| Crystal | Space group | Theory | Result |
|---|---|---|---|
| LiAl<sub>2</sub>PN<sub>4</sub> | I-42m | r2SCAN | nearest neighbours (P–N) 1.65 Å; nearest neighbours (Al–N) 1.89 Å; nearest neighbours (Li–N) 2.06 Å |
| Rb<sub>6</sub>AlSb<sub>3</sub> (rubidium aluminum antimonide) | P2<sub>1</sub>/m | r2SCAN+rVV10 | nearest neighbours (Al–Sb) 2.60 Å; nearest neighbours (Rb–Rb) 3.57 Å; nearest neighbours (Rb–Sb) 3.63 Å |
| Pb<sub>2</sub>Mn<sub>2</sub>O<sub>5</sub> (lead manganese oxide) | Pnma | r2SCAN+U | nearest neighbours (Mn–O) 1.85 Å; nearest neighbours (Pb–O) 2.30 Å |
| LaIrH<sub>6</sub> (lanthanum iridium hydride) | R-3m | r2SCAN | nearest neighbours (Ir–H) 1.66 Å; nearest neighbours (La–H) 2.45 Å |
| Cs2AgNbO4 | I-4 | r2SCAN | nearest neighbours (Nb–O) 1.86 Å; nearest neighbours (Ag–O) 2.33 Å; nearest neighbours (Cs–O) 2.95 Å |
| Y4Au9Al13 | P-6m2 | r2SCAN | nearest neighbours (Au–Al) 2.46 Å; nearest neighbours (Y–Au) 3.14 Å |
| Sc2Mo | P4/nmm | r2SCAN | nearest neighbours (Mo–Mo) 2.67 Å; nearest neighbours (Sc–Mo) 2.89 Å; nearest neighbours (Sc–Sc) 3.21 Å |
| Sr<sub>3</sub>RhO<sub>6</sub> (strontium rhodium oxide) | R-3 | r2SCAN | nearest neighbours (Rh–O) 1.94 Å; nearest neighbours (Sr–O) 2.46 Å |